Computed values

Task: estimate the DFT (r2SCAN) result for YCu3Au2 (No. 191).
Answer: ρλ figure of merit along the worst transport axis 14.8 ×10⁻¹⁶ Ω m²

Task: estimate the DFT (r2SCAN) result for Sr3La3Si4 (No. 38).
Answer: ρλ figure of merit along the worst transport axis 343 ×10⁻¹⁶ Ω m²

Task: estimate the r2SCAN+rVV10 result for SiTe3 (Pnma).
Answer: ρλ figure of merit along the worst transport axis 720 ×10⁻¹⁶ Ω m²

Q: What does DFT (r2SCAN) give for Ba3Pd4Zn2In2 (No. 164)?
A: The ρλ figure of merit along the worst transport axis is 42.6 ×10⁻¹⁶ Ω m².

Q: What does DFT (r2SCAN) give for PtIrO4 (No. 65)?
A: The ρλ figure of merit along the worst transport axis is 64.6 ×10⁻¹⁶ Ω m².

Task: estimate the DFT (r2SCAN) result for Sc3Ge7 (No. 65).
Answer: ρλ figure of merit along the worst transport axis 31.3 ×10⁻¹⁶ Ω m²

Task: estimate the DFT (r2SCAN) result for CaMg9Zn2 (No. 141).
Answer: ρλ figure of merit along the worst transport axis 27.4 ×10⁻¹⁶ Ω m²

Task: estimate the DFT (r2SCAN) result for BaLaZn2 (P4/mmm).
Answer: ρλ figure of merit along the worst transport axis 26.3 ×10⁻¹⁶ Ω m² and spin polarization of the current -12 %

Task: estimate the DFT (r2SCAN) result for Y7Pd2S2 (No. 44).
Answer: ρλ figure of merit along the worst transport axis 91.1 ×10⁻¹⁶ Ω m² and spin polarization of the current 14 %

Task: estimate the DFT (r2SCAN) result for Mg3Ag13 (No. 99).
Answer: ρλ figure of merit along the worst transport axis 14.0 ×10⁻¹⁶ Ω m²

Q: What does r2SCAN+rVV10 give for AuTe2Br (No. 8)?
A: The ρλ figure of merit along the worst transport axis is 923 ×10⁻¹⁶ Ω m².

Task: estimate the r2SCAN+rVV10 result for Ba6BiTe2I3 (No. 12).
Answer: ρλ figure of merit along the worst transport axis 36.9 ×10⁻¹⁶ Ω m²